First-principles data

amorphous InGaZnO4 (cooled at 270 K/ps), Zn atom (bonded to 4 O; 3.85 Å from the defect) at interstitial H (charge -1; as H on metal; nearest metals Ga at 1.6 Å, Ga at 2.0 Å, In at 2.6 Å, Zn at 3.5 Å and Zn at 3.5 Å)
functional: r²SCAN
remark: not checked against measurements; a learned potential made the glass; usually not the lowest form at this charge; without the cell's charged background, about 0.2 eV higher per unit of positive charge; with the core hole its sign may differ
initial-state Zn 1s core-level binding energy shift relative to the Zn average in the defect-free film: -0.34 eV
initial-state Zn 1s core-level binding energy shift relative to the same atom in the defect-free structure: -0.08 eV

4H-SiC (P63mc), P on Si's site next to a vacancy of C, in its lowest form at each charge
functional: HSE06
remark: not checked against measurements
ΔEf (q = 0) at a hydrostatic volume change ΔV/V0 = -1.5%: -58 meV
ΔEf (q = 0) at a hydrostatic volume change ΔV/V0 = +1.5%: 45 meV
ΔE_form (-2% biaxial strain, (001) plane, q = 0): -585 meV
formation enthalpy change of the defect in charge state 0 with uniaxial loading along [100] to -1% strain, preferred orientation: -208 meV
formation enthalpy change of the defect in charge state 0 with uniaxial loading along [100] to +1% strain, preferred orientation: 26 meV

reaction Ru(cymene)(tmm)* → Ru(cyclo[C(CH(CH3)2)CHCHC(CH2)CHCH])(tmm)* + H* on Ru(0001) precovered with 10.1 H per nm², 1.59 nm² cell, cymene: p-cymene, tmm: trimethylenemethane
functional: harmonic transition-state theory on rev-vdW-DF2
remark: this method missed its lab check on clean surfaces' barriers; the search may have missed a lower arrangement of the layer; any barrier to entering the layer is left out; may be too fast, as any rise to the separated fragments isn't counted
base-10 logarithm of the reaction probability per incident gas molecule at 300 °C, if not blocked by the layer: 0.0

gas-phase oxidative addition Ru(acac)2(CO) + NH3 → RuH(acac)2(NH2)(CO), acac: acetylacetonate
functional: PW6B95-D3(BJ)//ωB97X-D3(BJ)
remark: the same calculation in ωB97M-V missed its lab check on transition metals' reaction enthalpies; a species has a lower, rearranged form; the path may end in a higher isomer of the product
reaction enthalpy ΔHr (298 K): 129.9 kJ mol⁻¹

TiCl₃ on Al-terminated γ-TiAl(110)
functional: detailed balance with unit sticking on RPBE//rev-vdW-DF2
remark: the same calculation in rev-vdW-DF2 missed its lab check on binding energies; may include the slab's own magnetism
base-10 logarithm of the desorption rate constant in s⁻¹ at 200 °C: -0.3
base-10 logarithm of the desorption rate constant in s⁻¹ at 300 °C: 2.8
base-10 logarithm of the desorption rate constant in s⁻¹ at 400 °C: 4.9

splitting of Ti(HBr)NBr₃* into TiNBr₃* + HBr* on the mixed nitrogen/titanium-terminated TiN(100) surface
functional: optB88-vdW//rev-vdW-DF2
remark: the same calculation in rev-vdW-DF2 missed its lab check; freeing the products takes more than this barrier; only an estimate, as no saddle converged; a reactant or product has no intact minimum
forward activation barrier from the adsorbed reactant: 0.16 eV

hydroxylated (0001) surface of hexagonal La₂O₃ with 10.0 OH groups per nm², C atom (in C6H18HfN3; bonded to 3 H and N; one of 6 alike) of the adsorbed product of the step O-H* + Hf(NMe2)4 → O-Hf(NMe2)3* + HNMe2, surface concentration Γ = 0.83 nm⁻²
functional: r2SCAN ΔSCF on r2SCAN+rVV10 geometries
remark: its lab check passed, but had no case like this; one of several forms of this termination; the surface is metastable, as it has a lower form; the product may have lower forms; a little less sure, as it converged slowly
C 1s binding energy (referenced to the vacuum level of the adsorbate-free surface, calibrated to one measured line): 288.93 eV

LiF (100), reaction Li* + NMe3(g) → Li(NMe3)* at a top Li atom (originally bonded to 5 F), 1.18 nm² supercell
functional: r2SCAN+rVV10
remark: not checked against measurements
energy change on ligand uptake: -0.58 eV

amorphous 1:3:6 indium-gallium-zinc oxide, O atom (bonded to 1 In, 1 Ga and 2 Zn at 1.85 to 2.23 Å), melt-quench model no. 2, without defects
functional: LAK on r2SCAN geometries
remark: such values missed their lab check; a learned potential made the glass
¹⁷O quadrupole coupling constant (C_Q): 3.86 MHz

isolated system of one neutral sulfur atom and one neutral tin atom, zero of energy at infinitely separated atoms, lowest electronic state obtained
functional: scalar-relativistic Hartree-Fock
remark: not checked against measurements
V(r = 2 Å): -1.975 eV

alpha-quartz SiO₂, complex of Hf incorporated on the Si sublattice and an O interstitial, charge 0, C1 symmetry, atom: the defect's O, with 1 O and 1 Hf as neighbours
functional: r²SCAN
Einstein wavenumber ν̃_E in the stiffest direction with the remaining atoms held fixed: 650 cm^-1
middle principal Einstein frequency of the atom with the rest of the lattice held fixed: 535 cm^-1
single-atom vibrational frequency in the softest direction with all other atoms frozen: 160 cm^-1

Si(100)-(2×1):H with one H on each dimer atom, etch step (*Si)2(*SiH)SiH + HCl(g) → (*Si)2(*SiH)SiCl + H2(g) (HCl replacing H), 1.18 nm² supercell
functional: RPBE//r2SCAN+rVV10
remark: not checked against measurements
E_ads before reaction (negative = bound): 0.14 eV
reaction energy at infinite separation of both reactants and products: -0.66 eV
reaction energy to the adsorbed products, referenced to the separated reactants, excluding desorption: -0.63 eV
desorption energy of the gaseous reaction product: -0.03 eV

the aqueous cleavage of the V-O bond of VO(OH)2-OVO(OH)2 (a cluster model of V2O5) by H2O2 (keeping its O-O bond), 3 further explicit waters, etchant at 1 mol/L, a path on which the metal first binds the new group
functional: ωB97M-V/SMD//B3LYP-D4
remark: this method missed its lab check; in ωB97M-V/SMD it lies below a neighboring minimum, so is no barrier from that side; includes the metal's uptake of water; the metal may hold too few waters; forms with a further bridge, which can be much lower, were left out
ΔG‡(TS2, H transfer) measured from the separated reactants at 25 °C: 37.8 kJ mol⁻¹

amorphous Ta₂O₅ with 4.7 OH/nm², reaction [C4H9S]* + Ru(EtCp)2 → EtCp* + [C4H9S]Ru(EtCp) (Ru(EtCp)2 = bis(ethylcyclopentadienyl)ruthenium) at a full inhibitor layer of butanethiol (bound by BuSH + OH* → C4H9S* + H2O; 3.1 per nm²), less one molecule per cell,, 1.27 nm² periodic slab, gas held at 10 Pa
functional: transition-state theory on rev-vdW-DF2//r2SCAN+rVV10
remark: not checked against measurements; from a constrained structure, not a true saddle; one patch of a glass that a learned potential made; the products lie above the transition state; the slab has a lower form; with estimated vibrations
decadic logarithm of the rate coefficient in s⁻¹ for reaction out of the adsorbed state at 250 °C: -10.6

isolated slab with 8 metal-atom layers built from bulk ferroelectric Pca21 Hf₀.₅Zr₀.₅O₂ in the (011) orientation, polar axis c, Hf and Zr in alternate planes, at -3% biaxial strain, with 1 × (OH⁻ added on the positive face and H⁺ added on the negative face) per 35 Å² cell
functional: HSE06 on r2SCAN+rVV10 geometries
remark: not checked against measurements; rough, as the bare film leaves this phase
E_ads per charge pair put on the faces of the bare film by taking up H₂O (negative if favourable): -0.374 eV

gas-phase reaction Sn(OtBu)4 + NH3 → Sn(NH2)(OtBu)3 + tBuOH
functional: ωB97M-V//PBE0-D3(BJ)
remark: not checked against measurements
ΔrH(298 K): 34.8 kJ mol⁻¹
free energy change ΔG for the reaction at 298 K, 1 bar: 18 kJ mol⁻¹
free energy change ΔG for the reaction at 500 K, 1 bar: 4 kJ mol⁻¹
free energy change ΔG for the reaction at 700 K, 1 bar: -10 kJ mol⁻¹

amorphous In-Ga-Zn oxide (In:Ga:Zn = 1:3:2), Ga atom (neighbours O at 1.83, 1.86, 1.88 and 1.93 Å; nearest metal Zn at 2.79 Å; 3.61 Å from the defect) at interstitial H (charge 0; as H on metal; nearest metals Zn at 1.7 Å, Ga at 2.8 Å, Ga at 2.8 Å, Zn at 3.0 Å and Zn at 3.1 Å)
functional: LAK on r2SCAN geometries
remark: a learned potential made the glass; the structure isn't a minimum in HSE06; the isotropic part lacks core polarization; this form is never the stable one in HSE06
A_iso(⁶⁹Ga): -38.6 MHz
⁶⁹Ga principal hyperfine coupling (smallest in magnitude): -36.7 MHz
intermediate-magnitude principal component of the gallium-69 hyperfine interaction: -39.3 MHz
⁶⁹Ga hyperfine principal value (largest in magnitude): -39.9 MHz

B5 Ca2 Os3 (C2), crystal structure from r²SCAN, cell edges b, c, a in order of increasing length
functional: PBEsol + Boltzmann transport with a constant mean free path
remark: not checked against measurements
orbital contribution to the transverse MR ratio (3-axis avg., B·λ = 100 T·nm): 0.65 %
orbital contribution to the transverse MR ratio (3-axis avg., B·λ = 1000 T·nm): 23 %
orbital LMR at B × MFP = 100 T nm (mean of three axes): 0.61 %
orbital LMR at B × MFP = 1000 T nm (mean of three axes): 26 %

clean silicon (001) 2×1 surface with one tin atom just beneath the site, reaction SiH3CH3(g) → SiH2CH3* + H* (dissociative adsorption) at the two atoms of one dimer (bare Si and bare Si), 2.36 nm² supercell
functional: r2SCAN+rVV10
zero-point vibrational contribution to the activation energy out of the adsorbed precursor state: -0.02 eV
zero-point correction to ETS, with the separated reactants as the zero of energy: 0.01 eV
ΔE_ZPE of adsorption, prior to reaction: 0.02 eV
ZPE contribution to the overall reaction energy, from the separated reactants to the product: 0.04 eV

lone Cd atom on a substrate-free pristine 1T-HfSe₂ single layer, at its adsorption site
functional: r2SCAN+rVV10
remark: this method missed its lab check
normal distance to the central plane of the 2D layer: 4.14 Å

Si2 Ti1 (Fddd), silicon vacancy at a stacking fault on the (001) plane, R = 1/4[110], b < a < c setting
functional: RPBE on r2SCAN geometries
remark: not checked against measurements
ΔE_seg (site adjacent to the fault plane, nearest position, negative = segregation favored): -0.020 eV
E_seg at the most stable site near the fault, negative for binding: -0.062 eV

2D GeSe (monolayer, SnS prototype), +2% zigzag strain, transverse lattice parameter fixed, optimized from a polar starting geometry
functional: PBEsol
remark: not checked against measurements
armchair 2D stress σac (positive = tensile): 0.43 N/m
2D stress σ along the zigzag direction (σ > 0 for tension): 1.09 N/m

amorphous 3:1:2 indium-gallium-zinc oxide, O atom (bonded to 3 In and 1 Zn; 2.52 Å from the defect) at an O vacancy (charge +2; the missing O was bonded to 3 In and 1 Ga; nearest metals Ga at 2.2 Å, In at 2.3 Å, In at 2.4 Å, In at 2.5 Å and Zn at 3.2 Å)
functional: r²SCAN
remark: not checked against measurements; a learned potential made the glass; without the cell's charged background, about 0.2 eV higher per unit of positive charge; with the core hole its sign may differ
initial-state O 1s core-level binding energy shift relative to the O average in the defect-free film: 0.24 eV
initial-state O 1s core-level binding energy shift relative to the same atom in the defect-free structure: 0.64 eV

Cu adatom at a close-packed step on Cu(100) with Ag at alternate step-edge sites
functional: transition-state theory on RPBE with r2SCAN+rVV10's prefactor
remark: the same calculation in r2SCAN+rVV10 missed its lab check on barriers; the adatom is metastable, as it's lower once it enters or rearranges the surface; the added element's arrangement is assumed
single-path rate of terrace migration by hopping at 25 °C: 11000 s⁻¹
single-path rate of terrace migration by hopping at 100 °C: 560000 s⁻¹
single-path rate of terrace migration by hopping at 250 °C: 5.1e+07 s⁻¹
single-path rate of terrace migration by hopping at 400 °C: 6.1e+08 s⁻¹